Within r2SCAN+rVV10//rev-vdW-DF2, Al(N(CH3)2)2* + TiI4* → Al(N(CH3)2)2I* + TiI3* on the Al-terminated Al3Ti(110) surface (remark: the same calculation in rev-vdW-DF2 missed its lab check; may include the slab's own magnetism; the saddle is only one stage's, and another may be higher; DFT didn't follow the whole path) is found to have an activation energy E_a (reference: reactants adsorbed separately) of 0.24 eV.

the reaction Rh(cod)(Cp)* → Rh(cyclo[CCHCHCHCH])(cod)* + H* on Rh(111) (cod: 1,5-cyclooctadiene) was studied in optB88-vdW//rev-vdW-DF2 (remark: the same calculation in rev-vdW-DF2 missed its lab check), where its E_a from the adsorbed reactant equals 0.46 eV and its transition-state energy referenced to the vapor-phase reactant equals -1.05 eV.

Within ωB97X-D3(BJ), the transition state of the gas-phase protolysis Ir(MeCp)(cod) + CH3OH → Ir(CH3O)(cod) + MeCpH (singlet path; MeCpH: 1-methylcyclopentadiene, cod: 1,5-cyclooctadiene) is found to have a length of the breaking Ir–C bond of 2.30 Å, an Ir-C Mayer bond order (breaking bond) of 0.75, a length of the breaking H–O bond of 1.35 Å, a H-O Mayer bond order (breaking bond) of 0.27, a length of the forming Ir–O bond of 2.04 Å and a Mayer bond index for the forming Ir-O bond of 0.46.

Within HSE06-D3(BJ)//r2SCAN+rVV10, the etch step H(g) → H (on its neighbour Si), with the surface's Ge-Si parted (the first reaction of H• near the Ge-Si back bond of (*Si)2(*SiH)GeH) on Si0.5Ge0.5(100)-2×1 capped with one H per dimer atom (at a site where one Si atom starts bonded to Si at 2.35, Ge at 2.38, Ge at 2.40, Ge at 2.41 Å, 1.22 nm² cell) (remark: not checked against measurements; one random arrangement of the alloy) is found to have a reaction energy with the separated reactants as the zero of energy of -1.07 eV.

Within DFT-r2SCAN, a substrate-free layer, 0.48 nm thick, parallel to the (111) plane of Ta [Im-3m] (5 ML thick) (remark: magnetic here, unlike the bulk, perhaps spuriously; functionals differ widely on its moments) is found to have a max. site magnetic moment of 0.56 μ_B, an algebraically smallest magnetic moment on any atom (largest moment defined as positive) of -0.56 μ_B and a net total of the atom-resolved magnetic moments (5-atom cell) of 0.00 μ_B.

Within r2SCAN on r2SCAN+rVV10 geometries, a Cl atom (bonded to Mo; one of 2 alike) of intact adsorbed MoO2Cl2 on NH2/H-terminated Si(100)-(2×1) (one of each per dimer, all NH2 on the same side of the dimer row) (θ = 0.85 nm⁻²) (remark: at best metastable, as a reacted form is lower) is found to have a Cl Bader charge (ground state) of -0.61 e, a net Bader charge of the core-ionized chlorine atom, core-hole charge included of 0.05 e, a ΔN_Bader of the adsorbate (core-hole state minus ground state, overestimates charge transfer) of 0.18 and a max–min spread in initial-state Cl 2p3/2 chemical shifts among like atoms of 0.32 eV.

A surface Cu atom (bonded to 9 Cu, and to O of the adsorbate; 0.1 Å above the adsorbate-free surface's top heavy atom) beside intact adsorbed iPrOH on Cu(111) (clean surface) (θ = 1.14 nm⁻²) was studied in r2SCAN on r2SCAN+rVV10 geometries, where its Cu Bader charge (ground state) equals 0.15 e and its net Bader charge of the core-ionized copper atom, core-hole charge included equals 0.65 e.

the protonolysis reaction Rh(CH2CHCH2)3(g) + HI(g) → Rh(CH2CHCH2)2I(g) + CH3CHCH2(g) was studied in transition-state theory with Eckart tunneling on r2SCAN-D4//ωB97X-D3(BJ) (remark: the same calculation in ωB97M-V missed its lab check on rates), where its log10 of the high-pressure-limit rate constant (cm³ molecule⁻¹ s⁻¹) at 100 °C equals -15.2, its log10 of the high-pressure-limit rate constant (cm³ molecule⁻¹ s⁻¹) at 200 °C equals -14.9, its log10 of the high-pressure-limit rate constant (cm³ molecule⁻¹ s⁻¹) at 300 °C equals -14.7 and its log10 of the high-pressure-limit rate constant (cm³ molecule⁻¹ s⁻¹) at 400 °C equals -14.6.

Within DFT-r2SCAN, Dy-doped wurtzite AlN with Dy on 33.3% of cation sites (σ = 0, monodomain, single SQS configuration, Al32Dy16N48) (remark: not checked against measurements) is found to have an elastic stiffness C11 of 256 GPa, an elastic stiffness C12 of 128 GPa, an elastic stiffness C13 of 120 GPa, an elastic stiffness C33 of 235 GPa and an elastic stiffness C44 of 75 GPa.

Within DD-PBE0, a substitutional nitrogen impurity (N_O) in low-density (5.24 g cm⁻³) amorphous InGaZnO4 (O site, originally CN = 4 with r(Zn–O) = 2.02, 2.04 Å and r(In–O) = 2.22, 2.23 Å) (remark: a learned potential made the glass; not checked against measurements, and a related check on crystals missed; a single hole may be bound too weakly; one site in one model; includes a lasting rearrangement of the glass) is found to have an E_CBM - E(+1/0) of 1.52 eV and an E(+1/0) - E_VBM of 2.39 eV.

Sc on C's site in C [Fd-3m] (charge -1) was studied in DFT-HSE06 (remark: from a small supercell, whose images affect the defect strongly), where its Sc–C distance to the 4 nearest C neighbors equals 1.88 Å and its Sc–C stretching force constant for the 4 nearest C neighbors equals 29.3 eV/Å².

the reaction Ti(CH3CH(CH3)O)(NH2)* → Ti(CH3CH(CH3)O)* + NH2* on N/Ti-terminated TiN(100) was studied in rev-vdW-DF2 (remark: this method missed its lab check), where its E_a from the adsorbed reactant equals 2.14 eV.

Within HISS, H_i near the a-Al2O3/a-SiO2 interface (distance to interface 2 = 0.3 Å, in a-SiO2, CN(O) = 1 at q = +1, CN(Al) = 1 at q = -1) (remark: one site in one model; the same calculation in HSE06 missed its lab check) is found to have a +1/-1 CTL referenced to the VBM of amorphous Al2O3 of 4.67 eV.

Within ωB97M-V//ωB97X-D3(BJ), gaseous BH3(py) (name: trihydrido(pyridine)boron) is found to have a C-centred 2p character of the orbital holding the additional electron in the structurally relaxed anion of 70 %, a N-centred 2p character of the orbital holding the additional electron in the structurally relaxed anion of 24 % and a root-mean-square radius of the excess electron's orbital at the optimized anion geometry of 2.1 Å.

the elementary step CHNH2* → NH2* + CH* on CoSi2(110) with mixed Co/Si termination was studied in r2SCAN+rVV10//rev-vdW-DF2 (remark: the same calculation in rev-vdW-DF2 missed its lab check), where its E_a from the adsorbed reactant equals 1.30 eV.

the dissociation of adsorbed RuO3(OH) into adsorbed RuO4 and H on Ru(10-15) was studied in rev-vdW-DF2 (remark: this method missed its lab check), where its E_a from the adsorbed reactant equals 1.00 eV.

Within transition-state theory on r2SCAN+rVV10, the reaction [C4H11N]* + MoO2Cl2 → [C4H11N]·MoO2Cl2 at a full inhibitor layer of butylamine (bound by BuNH2 → C4H11N*; 1.7 per nm²) on amorphous Si3N4 surface with 4.3 NH2 nm⁻² and 4.3 NH nm⁻² (10 Pa gas pressure, 1.16 nm² cell) (remark: not checked against measurements; its edge-sharing tetrahedra may be unusually reactive; one patch of a glass that a learned potential made; the slab has a lower form; with estimated vibrations) is found to have an Arrhenius activation energy for desorption of the gaseous product at 400 °C of 1.10 eV, a log10 A (s⁻¹) for desorption of the gaseous product at 400 °C of 18.6 and a log10 of the desorption rate constant of the gaseous product in s⁻¹ at 400 °C of 10.4.

polar orthorhombic (Pca21) HfO2 with Sn on 18.8% of the cation sites (stress-free, one quasi-random Hf26Sn6O64 cell) was studied in DFT-r2SCAN (remark: not checked against measurements), where its a lattice parameter equals 5.295 Å, its unit-cell parameter b equals 5.019 Å and its c-axis lattice parameter equals 5.074 Å.

Within DFT-PBEsol, a 5-atom Ru cluster on the hydroxylated α-Al2O3(0001) surface (bridging OH density 15.3 nm⁻²) (not reacted with the substrate) (remark: the same calculation in r2SCAN+rVV10 missed its lab check; the flat form isn't level) is found to have an energy of the heaped or upright form less the flat-lying form of -1.04 eV.

Within ωB97M-V//ωB97X-D3(BJ), dissociative ionization of gaseous InF by electron impact to give In + F⁺ + 2 e⁻ (remark: not checked against measurements) is found to have a thermochemical threshold E_th(0 K) of 22.78 eV.

Er substituting for In in zincblende indium phosphide [F-43m] (neutral, defect concentration 1 × 10²⁰ cm⁻³) was studied in r2SCAN + T-matrix and Boltzmann transport (remark: this method missed its lab check), where its phonon thermal conductivity degradation (T = 300 K) equals 60 % and its defect contribution to the thermal resistivity at 300 K equals 23 m K/kW.

Within HSE06 (relaxed in HSE06), an O vacancy in amorphous In-Ga oxide (In:Ga = 1:2) (mean over sites) (remark: a learned potential made the glass; not checked against measurements; only 15 of 32 sites gave a value; in r2SCAN it would probably ionise first at most sites; a larger cell would probably lower r2SCAN's barrier at most sites) is found to have a lowest vacancy hopping barrier for a single hop in the 0 charge state of 1.63 eV.

A Zn atom (bonded to 4 O at 1.93 to 2.00 Å) in amorphous Ga-Zn oxide (Ga:Zn = 1:1) (defect-free, quenched sample 1) was studied in DFT-r2SCAN (remark: such values missed their lab check; a learned potential made the glass; the sign means little, as η is near 1), where its ⁶⁷Zn quadrupole coupling C_Q (eQV_zz/h) equals 7.3 MHz and its quadrupole asymmetry parameter η equals 0.92.

Within ωB97M-V//PBE0-D3(BJ), the gas-phase reaction BH2OH → BHO + H2 (remark: this method missed its lab check on main-group barriers) is found to have a single-step activation enthalpy at 298 K of 234.2 kJ/mol.